compound & space group & system & experiment & theory & IP [eV] \\
\hline
hexagonal Na3Sb & P63/mmc & (0001) surface, 18.9 Å film & Na3Sb (P63/mmc): ionisation energy 3.1 eV (film, effective photoemission threshold of photocathode) & r2SCAN meta-GGA & 2.90 \\
thortveitite (scandium disilicate) & C2/m, monoclinic & (110) surface plane, t$_{film}$ = 10.2 Å & - & GGA-PBE & 7.23 \\
Zn$_5$S$_4$Se & Cm, monoclinic & (010) surface plane, t$_{film}$ = 5.7 Å & - & GGA-PBE & 5.92 \\
GaAlN$_2$ & P3m1, trigonal & (11$\bar{2}$0) surface plane, t$_{film}$ = 9.4 Å & - & LAK & 6.08 \\